wurtzite gallium mononitride in No. 186, pair made of a Ca-on-Ga substitution and a Mn-on-Ga substitution (CaGa–MnGa), charge -1, spin 2, about Cs symmetry, nucleus: Ga with 4 N at 1.94 to 1.95 Å, 3.14 Å from the atom with the most spin, mean of 2 alike by HSE06 (remark: the isotropic part lacks core polarization) => gallium-69 contact hyperfine constant 13.5 MHz, b(⁶⁹Ga) (axial hf term, A∥ = a + 2b) 0.87 MHz
beta-gallium sesquioxide in No. 12, pair made of a Li-on-Ga substitution and a N-on-O substitution (LiGa–NO), charge 0, spin 1/2, on the O site with 3 Ga at a mean 1.91 Å and the Ga site with 6 O at a mean 2.00 Å, about C1 symmetry, nucleus: Ga with 4 O at 1.80 to 1.96 Å, 2.78 Å from the atom with the most spin by r²SCAN on HSE06 geometries (remark: the isotropic part lacks core polarization; in a test radical the isotropic part was over 25% off the all-electron value) => gallium-69 contact hyperfine constant -13.0 MHz, b(⁶⁹Ga) (axial hf term, A∥ = a + 2b) 1.11 MHz